{"formula": "fragmentation of adsorbed CH2OH into CH2 and OH adspecies on Si-terminated TiSi2(111), Strukturbericht C54", "xc": "harmonic transition-state theory on RPBE//rev-vdW-DF2", "log10(k_f/s⁻¹) at 200 °C": 6.1, "log10(k_f/s⁻¹) at 300 °C": 7.3, "log10(k_f/s⁻¹) at 400 °C": 8.2, "log10 of the reverse rate coefficient in s⁻¹ per surface site at 300 °C, for unit coverages of the reacting species": -0.9}